First-principles data

NiCuSeTe (space group R3m, No. 160) by PET-OMat-S (machine-learned potential) -> lowest zone-center optical phonon frequency (negative if imaginary) 69.00 cm⁻¹